Simulation summary

crystal; space group; case; functional; maximum site-projected spin moment [Bohr magnetons]
rhombohedral FeRuCrGe; R3m; -; rVV10; 1.970
RhKF6; -; (11-20)-oriented slab, approximately 8 Å thick; r2SCAN; 1.114
rhombohedral TlRuF6; R-3m; (11-20) surface plane, 3.8 Å thick; LDA; 1.925
InGa3S4; R3m; neutral In vacancy, 32-atom cell; rVV10; 0.241
VPt2Se4Te2; C2/m; -; HSE12; 1.930
tetragonal SbVO4; I4_1md; -; r2SCAN+D3(BJ); 1.616
monoclinic MnNaRb2O4; P2_1/m; (010) surface plane, 14.9 Å thick; r2SCAN; 1.548
trigonal AlCoRhRu; P3m1; -; HSE06; 2.342